Calculated properties

compound, space group, functional, result
La2PdAuGe2, P-6m2, r2SCAN meta-GGA, unscreened plasma energy of free electrons 3.07 eV; least unscreened plasma energy over polarisations 0.86 eV; lowest plasmon 12.56 eV; plasmonic quality −ε1/ε2 at 633 nm 0.37; sunlight absorbed by an opaque piece 47 %; daylight through a 10 nm film 49 %
NbICl₃, "Immm, orthorhombic", r2SCAN+rVV10 shifted to the HSE06 gap, calculated onset above band gap 0.36 eV; onset of direct absorption at 10 per μm 3.16 eV; direct absorption at 589 nm 0.30 per μm; efficiency of an ideal solar cell 0.5 μm thick by direct absorption 15.1 %
MgCdS₂, "Cm, monoclinic", r2SCAN meta-GGA, elastic constant (C11) 96.6 GPa; elastic constant (C12) 38.6 GPa; elastic constant (C13) 44.6 GPa; elastic constant (C22) 92.0 GPa; elastic constant (C23) 49.9 GPa; elastic constant (C33) 84.3 GPa
K2NaInCl6, P21/c, r2SCAN+rVV10 shifted to the HSE06 gap, refractive index at long wavelengths 1.68; electronic permittivity 2.81; refractive index at 589 nm 1.70; birefringence at long wavelengths 0.002; birefringence at 589 nm 0.002; Abbe number 41
Zr₂V₂SnSi, "P4mm, tetragonal", r2SCAN meta-GGA, nearest neighbours (V–Si) 2.59 Å; nearest neighbours (V–Sn) 2.75 Å; nearest neighbours (Zr–Si) 2.79 Å
Rb₂BaTa₂O₇, "I4/mmm, tetragonal", r2SCAN meta-GGA, calculated least direct gap with spin-orbit coupling 2.88 eV
Mg₂Rh₄GaSi, "P4/mmm, tetragonal", r2SCAN meta-GGA, plasma frequency 4.74 eV; rms Fermi velocity 7.92 ×10⁵ m/s; resistivity times mean free path 19.4 ×10⁻¹⁶ Ω m²; lowest plasma frequency 4.64 eV; highest plasma frequency 4.79 eV; resistivity times mean free path along best axis 19.0 ×10⁻¹⁶ Ω m²
BaBiSe2F, P4/nmm, r2SCAN+rVV10, electron mass (in the ab plane) 0.12 m_e; electron mass (along c) 26 m_e
SmIrSi₃, "I4mm, tetragonal", r2SCAN meta-GGA, formation energy -0.9 eV per atom
ZnBeTe2, Cm, r2SCAN+rVV10, elastic constant (C46) -2.6 GPa
Ba₃SrSi₈O₈N₈, "P1, triclinic", r2SCAN meta-GGA, mean Bader basin volume (Ba) 24.2 Å³; mean Bader basin volume (Sr) 18.2 Å³; mean Bader basin volume (Si) 3.1 Å³; mean Bader basin volume (O) 16.5 Å³; mean Bader basin volume (N) 16.4 Å³
Bi2Ga2Al2O9, Pbam, r2SCAN meta-GGA, nearest neighbours (Al–O) 1.74 Å; nearest neighbours (Ga–O) 1.93 Å; nearest neighbours (Bi–O) 2.15 Å